Calculated properties

Crystal, Case, Functional, Result
alpha-aluminum oxide, "substitutional cobalt impurity at the aluminum site (Co_Al), net magnetization 1 μB (q = +1), 0 μB (q = 0)", hybrid DFT (HSE06), mass-weighted displacement ΔQ between the charge states (+1/0) 0.79 amu^½ Å; largest displacement of an atom between the charge states (+1/0) 0.06 Å
m-hafnia, "oxygen divacancy (Va_O–Va_O), first O site 4-coordinate by Hf, mean 2.20 Å, second O site 4-coordinate by Hf, mean 2.20 Å, spin-only moments 0 μB (charge 0) and 1 μB (charge -1), charge 0 in a higher-lying local minimum", DFT (r2SCAN), mass-weighted displacement ΔQ between the charge states (0/-1) 2.34 amu^½ Å; largest displacement of an atom between the charge states (0/-1) 0.10 Å